DFT results

- In4Ga2P3As3 in P-4m2, neutral In vacancy (site 2 of 2), 24-atom cell, from the pure elements: TM (remark: doubtful: it includes the strain energy of another functional's geometry) defect formation enthalpy ΔHf 3.22 eV